First-principles data

When a neutral Ta antisite on the Mo site (TaMo) (site 1 of 3) in Ta3Mo3C4 (P4mm) (40-site supercell, all Δμ = 0 relative to the elemental phases) is calculated with MACE-MPA-0 (machine-learned potential), the ΔEf is -0.72 eV.